DFT results

formula & space group & system & functional & remark & static dielectric constant κ & measured \\
\hline
orthorhombic AgSSeY & Cmm2 & uniaxially strained by +1.5% along [010] & DFT (PBEsol) & doubtful & 19.0 & - \\
orthorhombic Al$_{3}$AsInP$_{3}$ & Pmm2 & (001) in-plane biaxial strain of +0.75% & DFT (PBEsol) & - & 11.6 & - \\
BaS3 & Aea2 & +2.4% uniaxial strain along [010] & DFT (PBEsol) & doubtful & 9.6 & - \\
monoclinic Al$_{5}$AsGaP$_{5}$ & Cm & (001) in-plane biaxial strain of +2% & DFT (PBEsol) & - & 11.3 & - \\
beta-Ca$_{3}$N$_{2}$ & - & - & DFT (PBEsol) & doubtful & 16.9 & - \\
B1 OZn & - & uniaxially strained by -1% along [111] & r2SCAN+D4 & - & 22.9 & unstrained OZn (P63mc): static permittivity 8.75 \\
rhombohedral KNbO$_{3}$ & - & - & r2SCAN meta-GGA & - & 33.4 & KNbO3 (Amm2): static permittivity 1000 (component relevant to r42) \\
CsSrF3 & R-3c & - & r2SCAN meta-GGA & - & 13.1 & - \\
monoclinic SSe$_{3}$Sr$_{5}$Te & Cm & - & r2SCAN meta-GGA & - & 11.3 & - \\
trigonal Br$_{6}$CaLaNa & P3 & at the lattice parameters of NaSrLaBr$_{6}$ & r2SCAN meta-GGA & - & 13.5 & - \\
NaLi2BiI6 & R3 & +3% biaxial strain in the (0001) plane & r2SCAN meta-GGA & - & 17.4 & - \\
BaIn2PbCl6 & R3 & - & DFT (PBEsol) & - & 14.7 & - \\
cubic CsGaH$_{4}$ & F$\bar{4}$3m & - & r2SCAN meta-GGA & - & 5.1 & - \\
orthorhombic B$_{2}$S$_{3}$ & Cmc2$_{1}$ & uniaxially strained by +0.5% along [100] & DFT (PBEsol) & - & 8.6 & - \\
tetragonal Al$_{4}$AsNP$_{2}$ & P$\bar{4}$m2 & - & DFT (PBEsol) & doubtful & 13.1 & - \\
tetragonal BaN$_{2}$Si & I$\bar{4}$2d & (110) in-plane biaxial strain of +0.8% & SOGGA11 & - & 32.6 & - \\